First-principles data

compound	space group	case	functional	result
trigonal TiNb2Ru3 intermetallic	P-3m1	(11-20) facet, 6.6 Å slab	HSE	N(E) within ~0.2 eV of E_F 0.547 states/eV per atom
cubic ScIrBi intermetallic	F-43m	(110) facet, 4.5 Å slab	r²SCAN	surface energy 1.1 J m⁻²